Simulation summary

[LC-ωPBE-D3(BJ)/SMD//B3LYP-D4] the aqueous cleavage of the Si-Cl bond of SiH(SiH3)2-Cl (a cluster model of silicon after a halogen's etch) by HF2⁻, 3 further explicit waters, etchant at 1 mol/L, associative path (remark: this method missed its lab check; no saddle was found, so a constrained structure stands in for it): first transition-state free energy with respect to infinitely separated reactants (silicon–fluorine bond formation and hydrogen transfer, 25 °C) = 30.6 kJ/mol, Gibbs free energy of TS2 (Si–Cl bond cleavage) relative to the separated reactants at 25 °C = 40.1 kJ/mol
[r²SCAN-D4/SMD//B3LYP-D4] Br₂-induced oxidation in water of the Ga–P linkage in a Ga(OH)₂(H₂O)–PH₂ cluster representing GaP, 3 extra explicit H2O, [etchant] = 1 M, multistep oxidation pathway (remark: this method missed its lab check; no saddle was found, so a constrained structure stands in for it; in ωB97M-V/SMD it lies below a neighboring minimum, so is no barrier from that side; includes the metal's uptake of water; the metal may hold too few waters): Gibbs energy of the first transition state relative to the separated reactants (P-Br forms and Br-Br breaks, 25 °C) = -0.8 kJ/mol